According to LAK ΔSCF on r²SCAN geometries, a Ga atom (neighbours O at 1.86, 1.89 and 1.92 Å; H at 1.54 Å; nearest metal Ga at 2.75 Å; 1.54 Å from the defect) at an O vacancy holding one H (charge -1; as H on metal; the missing O was bonded to 3 In and 1 Ga; nearest metals Ga at 1.9 Å, In at 2.6 Å, In at 2.7 Å, In at 3.1 Å and Ga at 3.2 Å) in InGaZnO4 in a low-density amorphous state at 5.53 g/cm³ (remark: not checked against measurements; a learned potential made the glass; metals trap two of the electrons, and in HSE06 such forms are almost never as stable as charge +1; includes a lasting rearrangement of the glass; without the cell's charged background, about 0.2 eV higher per unit of positive charge) has a Ga 2p core-level shift (CLS) from the mean Ga binding energy in the pristine film of 0.34 eV.